First-principles data

compound  space group  case  functional  remark  result
RhAgS2  R-3m, no. 166  -  PBEsol+DMFT  -  largest paramagnetic-state d-shell local moment at long times 0.000 Bohr magnetons; largest instantaneous d-shell magnetic moment 1.161 Bohr magnetons
NiIr5  P4/mmm, no. 123  -2% biaxial strain in the (110) plane  DFT-HSE06  without LO-TO splitting  highest optical phonon frequency at Γ 297 cm-1
Zr2TaSi2  P4/mbm  -  mBEEF  -  mean atomic volume 17.3 Å^3/atom
Er2Ni2Al  Immm  -  PBEsol+DMFT  -  largest paramagnetic-state d-shell local moment at long times 0.044 Bohr magnetons; largest instantaneous d-shell magnetic moment 1.006 Bohr magnetons; quasiparticle mass enhancement 1.135
Pt3Se2  R32, no. 155  -  MACE-MPA-0 (machine-learned potential)  -  frequency of the lowest Γ-point optical mode (negative values denote imaginary frequencies) 62.17 cm-1
Ta2Ge  I4/mcm, no. 140  -  DFT-HSE06  -  electronic DOS in a window of about ±0.2 eV centered on the Fermi energy 0.439 states/eV per atom
NbVN2  P3m1  -  PBEsol+DMFT  -  largest paramagnetic-state d-shell local moment at long times 0.298 Bohr magnetons; largest instantaneous d-shell magnetic moment 1.762 Bohr magnetons; quasiparticle mass enhancement 1.296
Cu2SrTe2  I4/mmm, no. 139  -  r²SCAN+D3(BJ)  -  directionally averaged hole effective mass (harmonic mean) 0.515 m0
RuWV4  Cmmm, no. 65  -3% biaxial strain in the (001) plane  DFT-PBEsol  -  theoretical electronic band gap 0.00 eV
Sc4HfTiIn6  I4/mmm  +2.25% biaxial strain in the (001) plane  DFT-PBEsol  without LO-TO splitting  highest optical phonon frequency at Γ 240 cm-1
Rb3SeO4H  P-43m, no. 215  -  DFT-PBEsol  -  single-crystal elastic constant C44 13.96 GPa; ν_H 0.271; longitudinal sound speed in the polycrystalline material 3.421 km s⁻¹; polycrystalline transverse sound velocity 1.918 km s⁻¹; Debye temperature from elastic wave velocities 228.1 K
Nb7Au  P4/mmm  at 16 GPa  optB88-vdW  -  mean atomic volume 16.8 Å^3/atom
Mg2CdZn2O5  R-3m  -  DD-r²SCANH  -  theoretical electronic band gap 4.03 eV
HgCs2FBr3  Immm, no. 71  -  DFT-PBEsol  -  directionally averaged hole effective mass (harmonic mean) 0.776 m0; shear modulus (VRH average) 5.62 GPa; E_VRH 15.32 GPa; ν_H 0.361; longitudinal sound speed in the polycrystalline material 2.252 km s⁻¹
PbGe2SSe2  P-3m1, no. 164  -  PET-MAD-S 1.6 (machine-learned potential)  -  single-crystal elastic constant C44 48.31 GPa; ν_H 0.256; longitudinal sound speed in the polycrystalline material 4.003 km s⁻¹; polycrystalline transverse sound velocity 2.291 km s⁻¹; Debye temperature from elastic wave velocities 263.3 K
In2AlNAs2  Cm  -  vdW-DF3-opt2  -  electronic DOS in a window of about ±0.2 eV centered on the Fermi energy 0.036 states/eV per atom